Calculated properties

magnesium-doped ZrO2 in the polar Pca2_1 phase, Mg on 3.12% of cation sites with compensating V_O on 1.56% of O sites, (001)-oriented film at -2% biaxial strain, single Zr31MgO63 special quasirandom structure; r²SCAN+rVV10; ECN of Mg: 5.7; mean Mg bond length: 2.097 Å; ECN of Zr: 6.7; mean Zr bond length: 2.128 Å; ECN of O: 3.4; mean O bond length: 2.125 Å
magnesium-doped Hf0.5Zr0.5O2 in the polar Pca2_1 phase, Mg on 3.12% of cation sites with compensating V_O on 1.56% of O sites, epitaxially strained to the (111) plane of the polar phase at +1% biaxial strain, in its own lowest-energy orientation, single Zr16Hf15MgO63 SQS; r²SCAN+rVV10; ECN of Mg: 5.4; mean Mg bond length: 2.113 Å; ECN of Hf: 6.7; mean Hf bond length: 2.134 Å; ECN of Zr: 6.6; mean Zr bond length: 2.148 Å
P42/nmc-phase HfO2 whose cation sites are 3.12% Mg and whose O sites are 1.56% vacant, the vacancies compensating the dopant, epitaxially strained to the (111) plane of the polar phase at +1% biaxial strain, in its own lowest-energy orientation, single Hf31MgO63 SQS; r²SCAN+rVV10 (remark: the tetragonal cell is distorted, and is tetragonal only on average); ECN of Mg: 5.5; mean Mg bond length: 2.111 Å; ECN of Hf: 6.5; mean Hf bond length: 2.129 Å; ECN of O: 3.3; mean O bond length: 2.130 Å